First-principles data

Mg2Sc3N4 [R-3m, No. 166] by DFT (r2SCAN) => enthalpy of formation -1.7 eV per atom
AlGe2 [Pmma, No. 51] by DFT (r2SCAN) => enthalpy of formation 0.0 eV per atom
Li2TiMoO6 [R3, No. 146] by DFT (r2SCAN) => enthalpy of formation -2.6 eV per atom
Ag2MgSiTe4 [I-42m, No. 121] by DFT (r2SCAN) => enthalpy of formation -0.3 eV per atom